[HSE06 hybrid DFT] O_i in a-In-Ga-Zn-O (In:Ga:Zn = 2:1:1), at a site where it rests at charge 0 as a peroxide ion, with O bonded to In at 2.25 Å, In at 2.38 Å, In at 2.43 Å, and O bonded to In at 2.27 Å, Ga at 2.34 Å, In at 2.47 Å, Fermi level at the conduction band minimum, against ½O2 (remark: a learned potential made the glass; not checked against measurements, and a related check on crystals missed; one site in one model): defect formation energy, q = 0 = 0.75 eV
[r²SCAN ΔSCF on r²SCAN+rVV10 geometries] bare Ru(0001) slab, Mo atom (in F5Mo; bonded to 5 F, and to Ru of the surface) of the adsorbed product of the step MoF6 → MoF5* + F*, surface concentration Γ = 0.99 nm⁻² (remark: not checked against measurements; the product may have lower forms; less sure for a transition metal in a compound): shift in Mo 3d5/2 core ionisation energy (binding energy plus adsorbate-free surface work function) relative to molybdenum attached to 6 F in MoF6 gas = -8.62 eV, initial-state Mo 3d5/2 binding energy shift (vs. Mo bound to 6 F in gaseous MoF6, work function of the adsorbate-free surface added) = -4.19 eV, relaxation contribution to the Mo 3d5/2 chemical shift relative to Mo bonded to 6 F in the free MoF6 molecule, after addition of the adsorbate-free substrate's work function = -4.43 eV